When the Sn(Ga)-F(i) complex in wurtzite GaN (charge +1, spin 1/2, about C1 symmetry, nucleus: Ga with 4 N at 1.95 to 1.96 Å, 2.68 Å from the atom with the most spin) is calculated with DD-PBE0 on HSE06 geometries (remark: the isotropic part lacks core polarization), the gallium-69 contact hyperfine constant is -25.2 MHz and the ⁶⁹Ga anisotropic hyperfine parameter b (A∥ = a + 2b) is 0.75 MHz.